DFT results

When Zr4Ta4ZnAu3 [I4mm] is calculated with SOGGA, the volume is 18.3 Å³ per atom.

We ran HSE06 on Mg2Zn4Sb3As [Cm] (remark: doubtful: it includes the strain energy of another functional's geometry) and found that its energy of mixing from MgZn2As2 and MgZn2Sb2 in the P-3m1 structure is 17.52 meV/atom.

When PdTiGe [F-43m] is calculated with r2SCAN, the lattice constant a is 5.917 Å, the density is 7.275 g/cm³, the mean distance to the nearest neighbour is 2.562 Å and the mean distance from Pd to its 8 nearest neighbours is 2.562 Å.

When Sr2OTe [P4/nmm] is calculated with r2SCAN, the density is 4.858 g/cm³, the mean distance to the nearest neighbour is 2.656 Å, the lattice constant a is 4.783 Å, the lattice constant c is 9.528 Å and the mean distance from the Sr site to its first shell of neighbours is 2.485 Å.

When CuAgInPd [P4mm] (using the PdAuAgCu cell parameters) is calculated with PBEsol, the resistivity times mean free path, ρλ (along c) is 10.14 10⁻¹⁶ Ω m².

We ran r2SCAN on K2Mg2PBi [P4mm] (remark: doubtful) and found that its hole mass (harmonic mean over directions) is 0.535 m_e.

When ZrS2 [R-3m] is calculated with HSE06, the theoretical band gap is 1.51 eV. When ZrS2 (P-3m1) is measured, the band gap is 1.68 eV (n-type).

When CoV2 [I4/mcm] is calculated with PBEsol, the density of states within about 0.2 eV of the Fermi level is 1.108 states/eV per atom, the shear modulus (Hill average) is 71.45 GPa, the Young's modulus (Hill average) is 193.8 GPa, the elastic constant C11 is 325.4 GPa, the elastic constant C12 is 191.6 GPa and the elastic constant C13 is 147.7 GPa.

We ran LDA on MgRb2GeTe4 [I-42m] ((100)-plane biaxial strain: -1.6%) and found that its theoretical band gap is 0.74 eV.

When CrB-type VB [Cmcm] is calculated with r2SCAN-L, the density of states within about 0.2 eV of the Fermi level is 0.302 states/eV per atom and the mean Fermi velocity is 3.899 10⁵ m/s.

We ran Tersoff (force field) on Ge5Si3 [Cm] ((010) biaxial strain, ε∥ = +2%, ε⊥ = 0) and found that its lowest optical phonon at the zone centre (negative if imaginary) is 120.0 cm⁻¹.

We ran HISS on SrNiSi2 [R-3m] and found that its theoretical band gap is 0.00 eV.

When CdB2PbO6 [R-3] is calculated with LDA, the theoretical smallest direct gap is 1.925 eV.

We ran r2SCAN on stannite HgCu2GeTe4 (using the Cu2HgSnTe4 cell parameters) and found that its mean distance to the nearest neighbour is 2.661 Å and its mean distance from the Ge site to its 4 nearest neighbours is 2.686 Å.

When Ti2Rh4SiGe [Cmmm] (+0.75% biaxial strain in the (001) plane) is calculated with PBEsol (remark: without LO-TO splitting), the highest zone-center phonon frequency is 360 cm⁻¹.

When AgCuB2S4 [I-4] is calculated with PET-OMAD-S (machine-learned potential), the volume is 14.7 Å³ per atom.